Calculated properties

Q: What does r2SCAN give for PaP2 (P4/nmm)?
A: The total magnetic moment per atom is 0.0 μB/atom.

Q: What does HSE06+D3 give for Au3Sb4P8IF48 (P-1)?
A: The total magnetic moment per atom is 0.0 μB/atom.

Q: What does r2SCAN give for NbNi5 (F-43m)?
A: The theoretical density is 9.21 g/cc, the decomposition energy (negative if stable) is 11 meV atom⁻¹, the E_coh is 5.13 eV/atom and the electronic DOS g(EF) is 0.59 per eV per atom.

Q: What does r2SCAN give for the (11-20) surface of InAlO3 (R3c)?
A: The E_surf is 1.5 J m⁻².

Q: What does r2SCAN give for Ti15Ga5Sn4 (Ima2)?
A: The calculated bandgap is 0.0 eV.

Task: estimate the r2SCAN result for W15Ga (Pm-3m).
Answer: formation energy per atom 0.1 eV/atom

Task: estimate the r²SCANh result for Ga2Ge2O7 (C2/m).
Answer: calculated bandgap 4.3 eV

Q: What does r2SCAN give for LiNiSn (Pmmn)?
A: The atomic volume is 15 Å^3/atom.

Task: estimate the r2SCAN result for the (0001) surface of Zr5Pb3O (P63/mcm).
Answer: E_surf 1.1 J m⁻²

Q: What does r2SCAN give for the (001) surface of Y2Pd5Si2 (P4/mmm)?
A: The E_surf is 1.5 J m⁻².

Task: estimate the r2SCAN result for Ti4Ta2AuC4Cl3 (C2/m).
Answer: calculated bandgap 0.0 eV

Q: What does r2SCAN give for MnCo (Pm-3m)?
A: The r.m.s. velocity on the Fermi surface is 4.16 10⁵ m/s, the unscreened plasma frequency along a is 5.40 eV, the plasma frequency along the b axis is 5.40 eV and the ωp,c is 5.40 eV.

Q: What does HSE06 give for a neutral O monovacancy in Sr2HfZrO6 (P21/c)?
A: The change in total cell magnetization due to one vacancy is 0.00 μB.

Q: What does r²SCAN+U+rVV10 give for the (010) surface of Fe2Cr3O12 (Pbcn) (remark: perhaps lowered by a distortion)?
A: The E_surf is 0.6 J m⁻².

Task: estimate the PBEsol result for Ti2Te3 (Cm) (remark: the magnetic order is undecided).
Answer: total magnetic moment per atom 0.0 μB/atom

Q: What does r2SCAN give for the (110) surface of LaVO4 (P21/c)?
A: The ionization potential is 7.3 eV.